DFT results

With rev-vdW-DF2, we obtain for the band of the O-H stretch of OH bonded to Ru (one mode per cell) at the reacting site after the step O-Ru(C5H5)(CO)2* + H2O → O-Ru(OH)(CO)2* + CpH (earlier: RuCpEt(CO)2 binds at O-H and loses Et as C2H6) on α-cristobalite SiO2(101) with 4.9 single silanols per nm² (1.6 nm² cell) (remark: such values missed their lab check in r2SCAN+rVV10; the product may have lower forms) a harmonic wavenumber of 3685 cm-1.